{"formula": "trigonal Be3CdZn2S6 (beryllium cadmium zinc sulfide)", "sg": "#156", "xc": "DFT (r2SCAN)", "volume [Å³/atom]": 17.8}
{"formula": "tetragonal Fr2NbSeBr5", "sg": "#107", "xc": "DFT (r2SCAN)", "remark": "doubtful", "hole mass (harmonic mean over directions) [m_e]": 1.822}